Calculated properties

Crystal & Space group & System & Functional & Bader charge on a single Y atom at 3.4 Å from the defect centre [e] & Average net Bader charge of 3 yttrium atoms at a distance of 3.6 Å from the defect centre [e] & Average net Bader charge of 2 oxygen atoms at a distance of 3.8 Å from the defect centre [e] & Bader charge on a single Y atom at 3.9 Å from the defect centre [e] & Bader charge on a single Y atom at 4.0 Å from the defect centre [e] & Average net Bader charge of 2 yttrium atoms at a distance of 4.1 Å from the defect centre [e] \\
\hline
cubic Y2O3 & Ia-3 & Al on Y's site next to interstitial H, charge +1, on the Y site with 6 O at 2.25 to 2.33 Å & r2SCAN & 2.21 & 2.20 & -1.46 & 2.21 & 2.21 & 2.20 \\